Q: What does r2SCAN meta-GGA give for Rb$_3$PaU$_2$O$_9$ (No. 164)?
A: The Rb 4p orbital occupancy per atom is 5.9, the Rb 4p-band center vs. VBM (occupied states) is -10.53 eV, the Pa 6d orbital occupancy per atom is 1.7, the Pa 6d-band center vs. VBM (occupied states) is -4.37 eV, the Pa 5f orbital occupancy per atom is 1.5 and the Pa 5f-band center vs. VBM (occupied states) is -3.25 eV.